Calculated properties

CsTlPb2Cl6 (Amm2) | r2SCAN+rVV10 | hole mass (along c): 0.33 m_e | hole mass (along a): 0.34 m_e | hole mass (along b): 0.46 m_e
Co2F16Sr5 (#68) | r2SCAN+U | hole mass (along a): 14 m_e
CeS5Y2 (#63) | r2SCAN+rVV10 | hole mass (along c): 0.48 m_e | hole mass (along b): 2.2 m_e | hole mass (along a): 8.3 m_e
AgCu3In4Te8 (P1) | r2SCAN+rVV10 | hole mass (at 21° from [11−1]): 0.50 m_e | hole mass (at 27° from [1−10]): 0.52 m_e | hole mass (at 10° from [011]): 0.55 m_e
Ag5CoF8 (#82) | r2SCAN+U | hole mass (in the ab plane): 3.2 m_e | hole mass (along c): 9.0 m_e
Sr2Ni(SeO3)2Cl2 (P21/c) | r2SCAN+U | hole mass (at 19° from [101]): 3.1 m_e | hole mass (along b): 9.5 m_e | hole mass (at 21° from a): 18 m_e
C2H8N6O2 (Pna21) | r2SCAN+rVV10 | hole mass (along b): 9.6 m_e | hole mass (along c): 20 m_e | hole mass (along a): 45 m_e
CaRb2S4U (#10) | r2SCAN+rVV10 | hole mass (along b): 0.70 m_e | hole mass (at 13° from [101]): 27 m_e
B2BaO7Sb2 (#155) | r2SCAN | hole mass (in the ab plane): 1.1 m_e | hole mass (along c): 2.0 m_e
MnO4PRb (#4) | r2SCAN+U | hole mass (along b): 1.6 m_e
MnO9P3 (#9) | r2SCAN+U | hole mass (along b): 4.4 m_e | hole mass (at 12° from the normal to the bc plane): 5.5 m_e | hole mass (at 12° from c): 24 m_e
Mg14O16TiV (#47) | r2SCAN+U | hole mass (along a): 14 m_e | hole mass (along c): 28 m_e
Mg4CdTe5 (P3m1) | r2SCAN+rVV10 | hole mass (in the ab plane): 0.67 m_e
AuFr5O2Po (#123) | r2SCAN+rVV10 | hole mass (in the ab plane): 1.5 m_e | hole mass (along c): 20 m_e
EuNaO4P (#63) | r2SCAN | hole mass (along c): 6.1 m_e
Cs3S11Ta2 (#14) | r2SCAN+rVV10 | hole mass (along b): 4.2 m_e | hole mass (at 4° from c): 11 m_e | hole mass (at 4° from the normal to the bc plane): 42 m_e
Ca3MnO6Zn (#167) | r2SCAN+U | hole mass (in the ab plane): 6.4 m_e | hole mass (along c): 2.2 m_e
CKMnO7P (#4) | r2SCAN+U | hole mass (along b): 1.6 m_e | hole mass (along [101]): 4.3 m_e
Tl2Fe(CO3)2 (C2/m) | r2SCAN+U+rVV10 | hole mass (along b): 2.2 m_e | hole mass (at 6° from [10−1]): 7.4 m_e | hole mass (at 21° from [101]): 21 m_e
Rb4P2Se9 (C2/c) | r2SCAN+rVV10 | hole mass (at 4° from [10−1]): 3.2 m_e | hole mass (along b): 7.1 m_e | hole mass (at 30° from the normal to the bc plane): 16 m_e
Ca2HfO6V (#14) | r2SCAN+U | hole mass (at 25° from [101]): 5.5 m_e | hole mass (at 10° from [10−1]): 7.1 m_e | hole mass (along b): 8.7 m_e
F4Ti (#15) | r2SCAN+rVV10 | hole mass (at 6° from a): 5.1 m_e | hole mass (along b): 6.5 m_e | hole mass (at 6° from the normal to the ab plane): 28 m_e
KGe2Se4 (Cm) | r2SCAN+rVV10 | hole mass (along [101]): 1.6 m_e | hole mass (along b): 3.6 m_e | hole mass (at 6° from [10−1]): 9.7 m_e
CdCl5K2Rb (#71) | r2SCAN+rVV10 | hole mass (along b): 0.58 m_e